Computed values

Formula  Symmetry  Method  Shear elastic modulus [GPa]  Elastic modulus [GPa]
Re₅WNb₂N₁₂  Amm2  PBEsol  134  340